DFT results

| Crystal | Symmetry | Method | Vacuum work function [eV] |
|---|---|---|---|
| Ta6W(32-51) slab | R-3 | r2SCAN+rVV10 | 4.35 |